H⁺ release from aqueous [ZnCl(H2O)5]⁺ yielding dissolved [ZnCl(OH)(H2O)2] plus 2 H2O by PBE0-D3(BJ)/SMD//B3LYP-D4 with no outer waters and a literature proton hydration energy (remark: the same calculation in ωB97M-V/SMD missed its lab check; the method's mean absolute error on like measurements is 4.1 log units) → acid dissociation exponent at 25 °C 6.4